Computed values

- Al12 Ni7 Y2 (space group P6̄): DFT-r2SCAN λ_dip (reflectance) 440 nm, reflectivity at the dip wavelength 48 %
- Cu2 K1 O4 Y1 (space group P4/mmm): r2SCAN+U number of electrons in occupied 2p states per O atom 5.1, occupied O 2p band center relative to the valence band maximum -2.58 eV
- Au2 Cl13 (space group P1̄): r2SCAN+rVV10 density of states at the Fermi level with spin-orbit coupling 0.36 per eV per atom
- Al1 Co1 La1 (space group C2/m): DFT-r2SCAN volume per atom 20.1 Å3/atom
- Bi1 In1 S4 Zn1 (space group Imma): r2SCAN shifted to the HSE06 gap n (E ∥ a, λ = 589 nm) 3.08, nb(589 nm) 3.12, refractive index for 589 nm light polarised parallel to the c-axis 3.10
- F9 Mo1 O1 Sb1 (space group P2₁/c): r2SCAN+rVV10 linear pressure coefficient of Eg 46.1 meV/GPa, computed dE_g/d ln V -0.83 eV, computed direct band gap deformation potential ∂Eg,dir/∂ln V -0.84 eV, bulk modulus (K) 18.0 GPa
- Ca3Cu2Sn4 (space group C2/m): DFT-r2SCAN electronic DOS at the Fermi energy 0.35 per eV per atom
- Au1 In1 S1 (space group P2₁/c): DFT-r2SCAN number of electrons in occupied 5d states per Au atom 9.5, occupied Au 5d band center relative to the valence band maximum -3.76 eV, number of electrons in occupied 5s states per In atom 1.2, occupied In 5s band center relative to the valence band maximum -5.07 eV, number of electrons in occupied 5p states per In atom 1.7, number of electrons in occupied 3p states per S atom 4.7
- Cs5PTe (space group P4/mmm): r2SCAN+rVV10 effective mass of electrons in the (001) plane 0.39 m₀, effective mass of electrons along the crystallographic c axis 0.36 m₀
- Rh1 S1 Zr3 (space group Cmcm): DFT-r2SCAN bare Drude plasma energy 3.16 eV, lowest of the three principal unscreened plasma energies 2.14 eV, lowest bulk plasmon energy 17.69 eV, plasmonic quality factor −ε1/ε2 at 633 nm 0.08, opaque-surface solar absorptance α_sol 43 %, daylight transmission at 10 nm thickness 25 %
- Sr2MgPt2Al (space group Ibam): DFT-r2SCAN ρ × λ (worst axis) 44.8 ×10⁻¹⁶ Ω m²
- Au4 Pd3 Sc1 (space group Immm): DFT-r2SCAN absorptive part of the interband relative permittivity at 3 eV 13, absorptive part of the interband relative permittivity at 5 eV 6.3
- Ag1 Al3 Ge2 La3 (space group P6̄2m): DFT-r2SCAN C_abs/V of a small sphere in water (400–700 nm) 12 μm²/μm³, C_abs/V of a small sphere in water (700–1350 nm) 3.7 μm²/μm³
- Ag1 Ga1 Mg1 Se3 (space group Cm): r2SCAN+rVV10 EFG tensor eigenvalue Vzz for Ag -2.59 ×10²¹ V/m², ηQ(Ag) 0.74, EFG tensor eigenvalue Vzz for Mg -0.51 ×10²¹ V/m², ηQ(Mg) 0.93, magnitude of CQ(Mg) 2.47 MHz, frequency of the uppermost Mg NQR line 0.661 MHz
- Ag2 Ca1 S4 U1 (space group Cm): DFT-r2SCAN electron m* (∥ b) 3.9 m₀, mn* at 6° to the bc-plane normal 6.8 m₀, effective electron mass at 6° to the c direction 8.2 m₀
- Cu2 Sn1 Y2 (space group Immm): DFT-r2SCAN optical reflectivity R at 450 nm 43 %, optical reflectivity R at 550 nm 49 %, optical reflectivity R at 633 nm 59 %, optical reflectivity R at 650 nm 59 %
- GaZrSbO6 (space group P42nm): DFT-r2SCAN electron effective mass m* 0.49 m₀
- Al2 Sn4 Sr3 (space group C2/m): DFT-r2SCAN volume per atom 29.7 Å3/atom
- As1 Au1 Se4 (space group P1̄): r2SCAN+rVV10 elastic constant C11 34.5 GPa, elastic constant C12 14.7 GPa, elastic constant C13 18.2 GPa, elastic constant C22 27.0 GPa, elastic constant C23 15.8 GPa, elastic constant C33 28.2 GPa
- C₁₈H₁₆CdN₁₄O₂ (space group P1̄): r2SCAN+rVV10 heat of formation -0.05 eV atom⁻¹
- BaPtSn3 (space group I4mm): DFT-r2SCAN number of electrons in occupied 5p states per Ba atom 6.0, Ba 5p-band center vs. EF (occupied states) -13.94 eV, number of electrons in occupied 5d states per Pt atom 9.1, Pt 5d-band center vs. EF (occupied states) -3.58 eV, number of electrons in occupied 5s states per Sn atom 1.6, Sn 5s-band center vs. EF (occupied states) -7.29 eV
- Cs2KCrBr6 (space group Fm-3m): r2SCAN+U+rVV10 volume per atom 34.5 Å3/atom
- polonium dioxide (space group Fm3̄m): r2SCAN+SOC valence-band spin splitting 0.00 meV, spin-splitting parameter α of the valence band 0.00 eV Å, spin splitting ΔCB 0.00 meV, conduction band spin splitting parameter αc 0.00 eV Å
- Au2 In3 Ir1 Y3 (space group P6̄2m), iridium-193 Mössbauer spectra: DFT-r2SCAN isomer shift at Ir nuclei with respect to a metallic Ir absorber 0.34 mm/s
- Bi1 Ca5 Zn2 (space group I4/mcm): DFT-r2SCAN Js 0.066 T, spin polarization P at the Fermi energy 30 %
- LiAgCaCl4 (space group Imma): DFT-r2SCAN electron effective mass for density of states calculations 0.47 m₀, CB effective density of states at 300 K 8.1e+18 cm⁻³, energy difference between the first and second conduction bands 1.12 eV, hole effective mass 3.2 m₀, density-of-states mass md* for holes 3.7 m₀, valence-band effective DOS at 300 K 1.8e+20 cm⁻³
- Cu1 Pt5 Rh4 (space group P4/mmm): DFT-r2SCAN bulk modulus B 247 GPa
- As1 Ni1 P2 Si1 (space group Cm): DFT-r2SCAN C_abs/V of a small sphere in water (400–700 nm) 9.7 μm²/μm³, C_abs/V of a small sphere in water (700–1350 nm) 6.6 μm²/μm³
- stannite-type Cu₂HgSnSe₄: DFT-HSE06 computed minimum direct band gap 0.29 eV, computed band gap with SOC 0.22 eV, computed minimum vertical band gap in the presence of SOC 0.22 eV; vs expt.: band gap 0.17 eV (tetragonal), band gap 0.17 eV (stannite, 300 K, direct)
- Ga1 Hf1 Ni1 Pd1 (space group F4̄3m): DFT-r2SCAN shear modulus μ 16.9 GPa, Young's modulus (Y) 49.1 GPa, Poisson's ratio ν 0.45, D_calc 11.4 g/cm^3, bulk modulus (K) 170 GPa, universal elastic anisotropy index 0.11
- Ba3Sr3Sb2As4 (space group P-62m): r2SCAN+rVV10 energy separation ΔE to the next valence band 0.00 eV
- As6 Ru7 Sc4 (space group Im3̄m): DFT-r2SCAN PDOS(EF) of scandium 3d orbitals per eV per atom of Sc 0.34, PDOS(EF) of ruthenium 4d orbitals per eV per atom of Ru 0.98, PDOS(EF) of arsenic 4s orbitals per eV per atom of As 0.011, PDOS(EF) of arsenic 4p orbitals per eV per atom of As 0.13